Simulation summary

Formula  Symmetry  Functional  Ratio of absorption cross-section to particle volume for a small sphere suspended in water at wavelengths of 400 to 700 nm [μm²/μm³]  Ratio of absorption cross-section to particle volume for a small sphere suspended in water at wavelengths of 700 to 1350 nm [μm²/μm³]
NiIr2Ge3  R-3c  DFT-r2SCAN  18  5.8
Ca2Ag2Zn  P4/mbm  DFT-r2SCAN  35  4.0
NbV6Sn6  P6/mmm  DFT-r2SCAN  13  4.6
Sr2MgOsO6  I4/m  DFT-r2SCAN  3.8  1.1
TbAuSn  P63mc  DFT-r2SCAN  11  2.5
TiVAl2  P4/mmm  DFT-r2SCAN  15  4.6
VIrAl2  Fm-3m  DFT-r2SCAN  14  13
BaAlSn2  Cmcm  DFT-r2SCAN  14  6.5
Sc2MgZnGa2  P-6m2  DFT-r2SCAN  16  5.7
Ni6SiB2  Immm  DFT-r2SCAN  20  5.0
LaCu2Ga3  P6/mmm  DFT-r2SCAN  14  3.7
ZrCo6Ge6  Immm  DFT-r2SCAN  12  5.7